DFT results

With r2SCANh, we obtain for cubic AlN (space group Fm-3m, No. 225) a static permittivity of 17.5. Measurements on AlN (P63mc) find a static permittivity of 8.9.
With r2SCAN, we obtain for rhombohedral BeZr6Cl12 (space group R-3, No. 148) a static permittivity of 6.8.